PBEsol on HSE06 geometries gives a Sc-for-Hf substitution complexed with a Si-for-Hf substitution (ScHf–SiHf) in o-hafnium(IV) oxide [Pca2_1, no. 29] (charge 0, spin 1/2, about C1 symmetry, nucleus: Sc with 7 O at 2.03 to 2.57 Å, part of the defect, 2.57 Å from the atom with the most spin) (remark: transition-metal guests' couplings missed their lab check; a lower, rearranged state exists; the electron may be partly the host's own) a ⁴⁵Sc isotropic hfc constant of -0.68 MHz and an axial ⁴⁵Sc HFC parameter b (A∥ = A_iso + 2b) of 0.95 MHz.